DFT results

aqueous [WCl(OH)4(H2O)]⁻, octahedral, triplet
functional: ωB97M-V/SMD//B3LYP-D4 with no outer waters
W-Cl bond order (Wiberg): 0.47
lowest W–hydroxide bond order (Wiberg): 0.59
maximum tungsten–hydroxide bond order (Wiberg): 0.82
W–O(H2O) WBI: 0.24